SevenNet-l3i5 (machine-learned potential) gives MgSm3Y2 (P4/mmm) an E_form of -0.03 eV atom⁻¹.
PBEsol+DMFT gives Ba2 Mn2 O8 Sr1 (R-3m, no. 166) (+1.5% biaxial strain parallel to (0001)) a largest screened d-shell local moment in the paramagnetic phase of 1.814 μ_B and a maximum instantaneous local moment of a d shell of 2.297 μ_B.
r2SCAN+D4 gives CsK2AsO4 (I-42m) (at 2.5 GPa) a volume per atom of 18.8 Å³ per atom.
EAM (force field) gives Ni4 Pd1 Pt3 (I4/mmm, no. 139) (remark: without LO-TO splitting) a maximum zone-center phonon frequency (no LO-TO splitting) of 266 cm^-1.
HSE06 hybrid DFT gives Rh1 Ru3 Sn8 (P422, no. 89) (remark: without LO-TO splitting) a maximum zone-center phonon frequency (no LO-TO splitting) of 243 cm^-1.
HSE06 hybrid DFT gives Nb2 Ta4 W3 (P-3m1, no. 164) a calculated band gap of 0.00 eV.
DFT (PBEsol) predicts that LaPd2Sb (R-3m) has an E_form of -0.85 eV atom⁻¹.
BLYP predicts that Nb2 Ti1 (Fd-3m, no. 227) (using the TiW2 cell parameters) has a DOS near EF (about ±0.2 eV) of 2.022 states/eV per atom.
r2SCAN meta-GGA gives AgAl5 (P-3m1) a DOS near EF (about ±0.2 eV) of 0.360 states/eV per atom, a ħω_p (directional average) of 8.816 eV, a Drude ħω_p (ab-plane component) of 9.189 eV, a bare c-axis plasma frequency ωp,c of 8.018 eV, an orientation-averaged ρλ product of 7.736 10⁻¹⁶ Ω m² and a resistivity–mean free path product in the basal plane of 7.220 10⁻¹⁶ Ω m².
HSE12s predicts that orthorhombic NiGe (Pnma) has a lowest zone-center optical phonon frequency (negative if imaginary) of 106.7 cm^-1.
r2SCAN+rVV10 predicts that Au1 F6 Fe1 (R-3, no. 148) (-1.6% biaxial strain parallel to (10-10)) has a net magnetization of 0.38 μ_B/atom.
revM06 gives CaZrHf2O7 (C2) (+1% biaxial strain in the (001) plane) a calculated band gap of 7.66 eV.